Compound & Symmetry & Functional & Vibrational free energy (50 K) [meV/atom] & Vibrational free energy (100 K) [meV/atom] & Vibrational free energy (200 K) [meV/atom] & Vibrational free energy (298 K) [meV/atom] & Vibrational free energy (600 K) [meV/atom] & Vibrational free energy (1000 K) [meV/atom] \\
\hline
RbY(SeO$_{3}$)$_{2}$ & Pnma, #62 & r2SCAN meta-GGA & 60 & 56 & 42 & 19 & -88 & -286 \\
ordered Y$_{2}$Te$_{0.5}$Se$_{2.5}$ & C2/m, #12 & r2SCAN+rVV10 & 24 & 18 & -6 & -41 & -194 & -456 \\
Cs2WS4 & Pnma & r2SCAN+rVV10 & 30 & 22 & -5 & -42 & -199 & -466 \\
C2H2CaO4 & P43212 & r2SCAN+rVV10 & 146 & 144 & 133 & 116 & 38 & -110 \\
CuNbTe2 & P21/m & r2SCAN meta-GGA & 25 & 21 & -1 & -35 & -181 & -435 \\
zinc tungsten oxide (Zn$_{2}$WO$_{4}$) & C2/c, #15 & r2SCAN+U & 61 & 58 & 45 & 24 & -78 & -268 \\
Y2Ag2SeS3 & Cm & r2SCAN meta-GGA & 28 & 22 & 0.0 & -34 & -180 & -433 \\
YSb3O9 & P21/m & r2SCAN meta-GGA & 73 & 72 & 65 & 50 & -28 & -186 \\
calcium silver scandium sulfide (CaAgScS$_{3}$) & P2$_{1}$/m, #11 & r2SCAN meta-GGA & 34 & 30 & 12 & -17 & -147 & -379 \\
lanthanum palladium iridium oxide (LaPdIrO$_{6}$) & P$\bar{3}$1c, #163 & r2SCAN meta-GGA & 63 & 61 & 50 & 32 & -61 & -239 \\
calcium zinc oxide (Ca$_{5}$ZnO$_{6}$) & C2/m, #12 & r2SCAN meta-GGA & 53 & 51 & 41 & 22 & -75 & -260 \\
zirconium dodecaboride & Fm$\bar{3}$m, #225 & r2SCAN meta-GGA & 119 & 118 & 115 & 108 & 61 & -49 \\
KNdSiS$_{4}$ & P2$_{1}$, #4 & r2SCAN+rVV10 & 41 & 37 & 20 & -7 & -130 & -352 \\
half-Heusler MgCuBi & - & r2SCAN meta-GGA & 24 & 19 & -5 & -40 & -191 & -451 \\
SnSi$_{2}$As$_{4}$ & P$\bar{4}$2m, #111 & r2SCAN meta-GGA & 36 & 33 & 14 & -14 & -142 & -370 \\
K2SnAs2S6 & P-3 & r2SCAN+rVV10 & 34 & 29 & 10 & -20 & -155 & -391 \\
Fe(PO$_{4}$)F & C2/c, #15 & r2SCAN+U & 78 & 76 & 67 & 51 & -31 & -193 \\
indium vanadium fluoride (InVF$_{3}$) & Pm$\bar{3}$m, #221 & r2SCAN+U & 35 & 29 & 7 & -25 & -164 & -408 \\
bismuth tin selenide (Bi$_{4}$SnSe$_{7}$) & P$\bar{3}$m1, #164 & r2SCAN+rVV10 & 17 & 10 & -21 & -63 & -236 & -525 \\
Ca2RuH6 & Fm-3m & r2SCAN meta-GGA & 145 & 144 & 138 & 128 & 73 & -44 \\
TmRh3C & Pm-3m & r2SCAN meta-GGA & 38 & 34 & 15 & -13 & -142 & -372 \\
MgGe(BO$_{3}$)$_{2}$ & R$\bar{3}$, #148 & r2SCAN meta-GGA & 107 & 107 & 103 & 94 & 38 & -85 \\
nickel formate dihydrate & P2$_{1}$/c, #14 & r2SCAN+U+rVV10 & 186 & 184 & 178 & 167 & 108 & -10 \\
B$_{13}$N$_{2}$ & C2/m, #12 & r2SCAN meta-GGA & 135 & 135 & 134 & 130 & 95 & 4 \\
lithium dysprosium selenide (LiDySe$_{2}$) & R$\bar{3}$m, #166 & r2SCAN meta-GGA & 25 & 20 & -2 & -36 & -183 & -438 \\
BaPd & Cmcm & r2SCAN meta-GGA & 11 & 1 & -36 & -84 & -279 & -597 \\
zirconium gallium carbide (Zr$_{5}$Ga$_{2}$C$_{3}$) & R$\bar{3}$m, #166 & r2SCAN meta-GGA & 53 & 50 & 37 & 16 & -89 & -285 \\
RbSmP$_{4}$O$_{12}$ & C2/c, #15 & r2SCAN meta-GGA & 93 & 92 & 82 & 67 & -12 & -167 \\
europium iridium silver hydride (EuIrAgH$_{6}$) & F$\bar{4}$3m, #216 & r2SCAN meta-GGA & 139 & 136 & 124 & 106 & 27 & -122 \\
Ca2MnWO6 & P21/c & r2SCAN+U & 62 & 60 & 51 & 34 & -57 & -232 \\
europium iridium silicide (EuIrSi$_{3}$) & I4mm, #107 & r2SCAN meta-GGA & 39 & 36 & 21 & -5 & -125 & -342 \\
Ca2MgRuO6 & P21/c & r2SCAN meta-GGA & 64 & 63 & 55 & 40 & -44 & -211 \\